Formula & Case & Method & Remark & Onset of the O K-edge absorption (where the cross-section reaches 0.25 Mb) [eV] & Centroid of the O K-edge absorption (over 528 to 548 eV) [eV] & Peak energy of the O K-edge absorption (1st of 4 peaks) [eV] & Peak energy of the O K-edge absorption (2nd of 4 peaks) [eV] & Peak energy of the O K-edge absorption (3rd of 4 peaks) [eV] & Peak energy of the O K-edge absorption (4th of 4 peaks) [eV] \\
\hline
amorphous form of InGaZnO$_{4}$ & O atom (neighbours Ga at 1.90 Å (which has 6 O), In at 2.03 Å (4 O), In at 2.09 Å (6 O)), pristine structure from quench run 4, 1 eV line broadening, absolute energy scale set by the measured peak of ZnO & r2SCAN with half a core hole & such values missed their lab check; a learned potential made the glass & 531.37 & 539.00 & 533.1 & 535.4 & 540.8 & 547.3 \\